Crystal  Case  Functional  Remark  Result
amorphous InGaZnO4  F on O's site, mean over sites, Fermi level at the valence band's top, against F2 molecules and O2 molecules  r2SCAN  the same calculation in HSE06 failed its lab check; a learned potential made the glass  formation energy (charge +1) -2.50 eV
amorphous ZrO2  interstitial Fe, mean over sites, Fermi level at the valence band's top, against bcc Fe  r2SCAN  the same calculation in HSE06 failed its lab check; a learned potential made the glass  formation energy (charge +4) -5.02 eV; formation energy (charge +3) -4.74 eV; formation energy (charge +2) -3.30 eV; formation energy (charge +1) -0.65 eV; formation energy (charge 0) 2.83 eV
amorphous SiO2  Ca on Si's site, mean over sites, Fermi level at the valence band's top, against fcc Ca and Si  r2SCAN  the same calculation in HSE06 failed its lab check; a learned potential made the glass  formation energy (charge 0) 5.30 eV; formation energy (charge -1) 7.43 eV; formation energy (charge -2) 10.32 eV
HfSiNO glass (atomic ratio Hf:Si:N:O = 18.2:18.2:18.2:45.5)  W substitutional on Hf, average over sites, Fermi level at the valence band maximum, μ_W from bcc W and μ_Hf from hcp Hf  r2SCAN  the same calculation in HSE06 failed its lab check in oxides; a learned potential made the glass  formation energy (charge +2) 2.17 eV; formation energy (charge +1) 3.68 eV; formation energy (charge 0) 5.84 eV; formation energy (charge -1) 8.85 eV
SiNO glass (atomic ratio Si:N:O = 40:40:20)  Ag interstitial, averaged over sites, Fermi level at the valence band maximum, referenced to fcc Ag  r2SCAN  the same calculation in HSE06 failed its lab check in oxides; a learned potential made the glass  formation energy (charge +2) 0.87 eV; formation energy (charge +1) 0.26 eV; formation energy (charge 0) 2.57 eV; formation energy (charge -1) 4.96 eV